* amorphous InGaZnO4, O atom (bonded to 1 In, 1 Ga and 2 Zn; 2.49 Å from the defect) at an O vacancy holding one H (charge -1; as H on metal; the missing O was bonded to 2 In and 2 Zn; nearest metals Zn at 1.6 Å, Zn at 2.2 Å, In at 2.3 Å, In at 2.6 Å and Zn at 3.1 Å): r²SCAN (remark: not checked against measurements; a learned potential made the glass; it may ionize in a larger cell; metals trap two of the electrons, and in HSE06 such forms are almost never as stable as charge +1; includes a lasting rearrangement of the glass; without the cell's charged background, about 0.2 eV higher per unit of positive charge; with the core hole its sign may differ) O 1s binding energy shift in the initial-state approximation, relative to the O mean in the pristine film 0.42 eV, O 1s binding energy shift in the initial-state approximation, relative to the same atom without the defect 0.15 eV